DFT results

- NbPd [Pmma, #51]: GGA-PBEsol (remark: without LO-TO splitting) top zone-centre optical mode 219 cm^-1
- CdMg₂Se₂Te [Cmc2₁, #36]: GGA-PBEsol (remark: without LO-TO splitting) top zone-centre optical mode 285 cm^-1
- Ni₂InSb [P6̄m2, #187]: HSE (remark: without LO-TO splitting) top zone-centre optical mode 262 cm^-1
- Mg₂CdNi₃Zn₂ [Immm, #71], in the unit cell of Mg₂CdPd₃Zn₂: SevenNet-0 (machine-learned potential) (remark: without LO-TO splitting) top zone-centre optical mode 221 cm^-1
- SbRuF₆ [R3̄, #148]: PET-OMat-S (machine-learned potential) (remark: without LO-TO splitting) top zone-centre optical mode 535 cm^-1
- At₂Cl [C2, #5]: rVV10 (remark: without LO-TO splitting) top zone-centre optical mode 234 cm^-1
- BeZn3TeS3 [R3m]: GAM (remark: without LO-TO splitting) top zone-centre optical mode 463 cm^-1
- Sc₂GaAl [Pmma, #51]: SevenNet-0 (machine-learned potential) (remark: doubtful: it relaxed to a cell whose proportions differ from the given one's by over 8%; without LO-TO splitting) top zone-centre optical mode 226 cm^-1
- HfCrSi2C4 [P3m1], on the lattice of HfTaSi2C4: GGA-PBEsol (remark: without LO-TO splitting) top zone-centre optical mode 713 cm^-1
- LaYSn2 [P4/mmm]: PET-OMat-S (machine-learned potential) (remark: without LO-TO splitting) top zone-centre optical mode 134 cm^-1
- ZnFeSb [P4/nmm, #129]: r²SCAN (remark: doubtful: a missing or small moment may come from starting with too little spin, or none; without LO-TO splitting) top zone-centre optical mode 266 cm^-1
- InZn₄Al₂ [C2/m, #12]: GGA-PBEsol (remark: without LO-TO splitting) top zone-centre optical mode 369 cm^-1